First-principles data

## bare Si(001)-2×1, band of the Ge-B stretch of BH2 bonded to two Ge (mixed with the skeletal bend at Ge bonded to B, Ge and two Si; the lower in wavenumber of 2 such; one mode per cell) at the reacting site after the step BH3(g) → BH2* + H* (at the two atoms of one dimer (bare Ge and bare Ge)), 2.4 nm² surface cell
r2SCAN+rVV10 results
remark: the product may have lower forms
harmonic normal-mode frequency: 331 cm-1
vibrational wavenumber in the harmonic approximation with hydrogen exchanged for deuterium: 308 cm-1

## corundum (Al₂O₃), rhodium replacing aluminum (RhAl)
r²SCAN results
Bader charge of the Rh atom in charge state -4: -0.90 e

## α-cristobalite SiO₂(101) surface with 4.9 Cl atoms per nm², reaction Mo(CO)6 → Mo(CO)5* + CO, surface cell area 1.63 nm²
rev-vdW-DF2//r2SCAN+rVV10 results
remark: not checked against measurements
reaction energy with the products still adsorbed, referenced to the separated reactants: 0.95 eV
overall energy change of reaction from isolated reactants to isolated products: 1.08 eV
desorption energy of the gaseous by-product: 0.13 eV

## a parallel bilayer of MoSe2 on WSe2 in AbA CaC stacking, sites lettered from the bottom, anions in capitals, strained to a common lattice, doped by two symmetric gates, carriers at 300 K, atoms held fixed
rev-vdW-DF2 results
remark: not checked against measurements
electronic free energy relative to AbA BcB stacking at a hole density of 3×10¹³ cm⁻²: 0.86 meV per unit cell
electronic free energy relative to AbA BcB stacking at a hole density of 1×10¹³ cm⁻²: 1.07 meV per unit cell
electronic free energy relative to AbA BcB stacking at a hole density of 0.3×10¹³ cm⁻²: 1.14 meV per unit cell
electronic free energy relative to AbA BcB stacking with no carriers: 1.17 meV per unit cell
relative electronic free energy at an electron concentration of 0.3×10¹³ cm⁻² (AbA BcB stacking as reference): 1.07 meV per unit cell
relative electronic free energy at an electron concentration of 1×10¹³ cm⁻² (AbA BcB stacking as reference): 0.86 meV per unit cell